A substitutional hafnium impurity in cubic diamond (C) (uncharged) was studied in r2SCAN meta-GGA, where its distance from Hf to C (the 3 nearest C) equals 1.88 Å, its stretching force constant between Hf and C (the 3 nearest C) equals 37.4 eV/Å², its distance from Hf to C (the 4th nearest C) equals 2.08 Å and its stretching force constant between Hf and C (the 4th nearest C) equals 18.4 eV/Å². Within DFT (PBEsol), hafnium on the carbon site in 4H-SiC (4H phase, hexagonal carbon site, charge state 0, Hf displaced on relaxation as in a vacancy-interstitial pair) (remark: from a small supercell, whose images affect the defect strongly; rough, as it relaxed to another structure than r2SCAN's; that move may be an artifact of one k-point; rough, as its distortion may be an artifact of one k-point) is found to have a distance from Hf to C (the 2nd nearest C among the neighbors of Hf and of its starting site) of 2.44 Å, a stretching force constant between Hf and C (the 2nd nearest C among the neighbors of Hf and of its starting site) of 3.0 eV/Å², a distance from Hf to C (the 3rd nearest C among the neighbors of Hf and of its starting site) of 2.46 Å, a stretching force constant between Hf and C (the 3rd nearest C among the neighbors of Hf and of its starting site) of 2.5 eV/Å², a distance from Hf to Si (the 4th nearest Si among the neighbors of Hf and of its starting site) of 2.72 Å and a stretching force constant between Hf and Si (the 4th nearest Si among the neighbors of Hf and of its starting site) of 4.7 eV/Å².